When trigonal ordered In<sub>0.5</sub>Ga<sub>0.5</sub>Se (No. 156) is calculated with r2SCAN+D3(BJ), the a-axis length is 3.881 angstrom, the c is 16.52 angstrom, the theoretical density is 5.277 g/cm3, the ⟨d<sub>NN</sub>⟩ is 2.555 angstrom and the average layer spacing d<sub>avg</sub> is 8.262 angstrom.
When the (100) surface of TiAu4 (I4/m) (12.9 Å film) is calculated with DFT-PBEsol, the workfunction is 5.11 eV.
When Nb on the Ir site (NbIr) in arsenopyrite-type IrN<sub>2</sub> (6.25% Nb) is calculated with GW (G₀W₀@r2SCAN), the theoretical largest energy gap near the Fermi level is 0.745 eV and the theoretical occupied-unoccupied gap is 0.745 eV.
When Al substituting for Zn in YInZnS3 (Cmcm) (1 in 6) is calculated with DFT-PBEsol, the substitution energy E<sub>sub</sub> is 0.56 eV.
When the (001) surface of CdHfF6 (Fm-3m) (4.2 Å film) is calculated with DFT-PBEsol, the surface energy σ is 0.34 J m-2.
When the (111) surface of YbPb3 (Pm-3m) (5.6 Å film) is calculated with HISS+SOC (remark: doubtful: it includes the strain energy of another functional's geometry), the surface energy σ is 0.42 J m-2.
We ran HSEsol+SOC on trigonal ordered Ba<sub>0.5</sub>Ca<sub>0.5</sub>AgZn (No. 164) and found that its D(E) averaged from about 0.2 eV below to about 0.2 eV above E<sub>F</sub> is 0.513 states/eV per atom.
When tetragonal GaVHf (No. 129) is calculated with DFT-HSE06, the theoretical bandgap energy is 0.00 eV.
We ran DFT (LDA) on monoclinic ordered Zr<sub>0.5</sub>Ti<sub>0.5</sub>Te<sub>0.25</sub>SeS<sub>0.75</sub> (No. 6) and found that its D(E) averaged from about 0.4 eV below to about 0.4 eV above E<sub>F</sub> is 0.299 states/eV per atom.
When the (110) face of cubic MnTa (No. 221) (12.8 Å film) is calculated with DFT-PBEsol, the surface energy σ is 3.23 J m-2.
We ran DFT-HSE06 on Co substituting for Ti in 1T-TiTe2 (P-3m1) (1 in 9) and found that its D(E) averaged from about 0.4 eV below to about 0.4 eV above E<sub>F</sub> is 0.232 states/eV per atom.
We ran mBEEF on Mo substituting for Hf (site 2 of 2) in Hf2Zr2WC5 (R3m) (1 in 6) (remark: doubtful: it includes the strain energy of another functional's geometry) and found that its substitution energy E<sub>sub</sub> is 2.32 eV.
When the (001) face of tetragonal Ti<sub>5</sub>Se<sub>4</sub> (No. 87) (3.4 Å film) is calculated with DFT-r2SCAN, the surface energy σ is 1.18 J m-2.
We ran DFT-PBEsol on the (10-10) surface of CaMgSc2Zn4 (R-3m) (6.8 Å film) and found that its D(E) averaged from about 0.2 eV below to about 0.2 eV above E<sub>F</sub> is 0.663 states/eV per atom.
When the (001) face of orthorhombic Pd<sub>2</sub>MgAs (No. 62) (5.6 Å film) is calculated with DFT-PBEsol, the D(E) averaged from about 0.2 eV below to about 0.2 eV above E<sub>F</sub> is 0.567 states/eV per atom.
When a neutral H interstitial in AuAsTe (P-1) (30-atom cell) is calculated with DFT (LDA), the D(E) averaged from about 0.4 eV below to about 0.4 eV above E<sub>F</sub> is 0.338 states/eV per atom.
When Pt on the Co site (PtCo) in monoclinic Sn<sub>7</sub>Co<sub>2</sub>La<sub>3</sub> (No. 10) (1 in 4) is calculated with DFT-r2SCAN, the D(E) averaged from about 0.4 eV below to about 0.4 eV above E<sub>F</sub> is 0.559 states/eV per atom.
When HfTi2PtAu2Al3 (Amm2) is calculated with DFT (LDA) (remark: doubtful: it includes the strain energy of another functional's geometry), the E<sub>f</sub> is -0.70 eV/atom.
We ran DFT-r2SCAN on the (001) surface of Mn2VS4 (C2/m) (10.4 Å film) and found that its ⟨d<sub>NN</sub>⟩ is 2.344 angstrom, its extent of the slab's atomic coordinates along the surface normal is 10.31 angstrom and its shortest interatomic distance d<sub>min</sub> is 2.256 angstrom.
When a neutral O interstitial in Zr8C3N2 (C2/m) (26-atom cell) is calculated with DFT-r2SCAN, the maximum host-atom displacement Δr<sub>max</sub> is 0.076 angstrom.
We ran DFT-HSE06 on a neutral Ta vacancy (VTa) (8-fold site) in tetragonal Mo<sub>3</sub>Ta<sub>4</sub> (No. 139) (35-atom cell, Mo-rich) (remark: doubtful: it includes the strain energy of another functional's geometry) and found that its E<sub>f</sub> is 5.00 eV.
We ran DFT-HSE06 on Sb on the Ge site (SbGe) in hexagonal Nb<sub>5</sub>BGe<sub>3</sub> (No. 193) (16.7% Sb) and found that its D(E) averaged from about 0.4 eV below to about 0.4 eV above E<sub>F</sub> is 0.406 states/eV per atom.
We ran DFT-HSE06 on P on the Se site (PSe) (site 3 of 4) in a sheet of PtSSe (1 in 12) and found that its workfunction is 5.78 eV.
We ran DFT-r2SCAN on Ti on the Ta site (TiTa) (site 1 of 2) in hexagonal AlTa<sub>4</sub>B<sub>10</sub> (No. 191) (6.25% Ti) and found that its a-axis length is 3.051 angstrom, its c is 16.75 angstrom, its average nearest-neighbor distance at the 12-coordinate dopant site is 2.436 angstrom and its relative change in mean atomic volume is -0.322 %.